Computed values

- Ca2MgRh2 (Immm): r²SCAN average volume per atom 21 Å³/atom
- monoclinic Cu2ZnSiS3Te (Cm, No. 8): r2SCAN+rVV10 enthalpy of formation -0.6 eV/atom
- orthorhombic MgCd3SeTe3 (Amm2, No. 38): optPBE-vdW enthalpy of formation -0.6 eV/atom
- monoclinic silver zinc indium selenide (AgZnInSe3) (Cm, No. 8): r²SCAN calculated density 5.549 g/cc, mean NN distance 2.500 Å, a 13.93 Å, b-axis lattice constant 4.157 Å, unit-cell edge length c 6.016 Å, angle β between the conventional lattice vectors a and c 115.6 deg